Compound  Case  Method  Remark  ¹¹⁵In NQCC (C_Q) [MHz]  EFG asymmetry parameter η
amorphous InGaZnO4 of low density (5.24 g/cm³)  In atom (bonded to 4 O; to 5 O without the defect; 3.24 Å from the defect) at interstitial H (charge -1; as a hydroxyl; nearest metals Zn at 2.7 Å, In at 2.7 Å, Ga at 3.0 Å, Ga at 3.1 Å and In at 3.2 Å)  DFT-r2SCAN  such values missed their lab check, which had only other elements; a learned potential made the glass; metals trap two of the electrons, and in HSE06 such forms are almost never as stable as charge +1; includes a lasting rearrangement of the glass  -169  0.29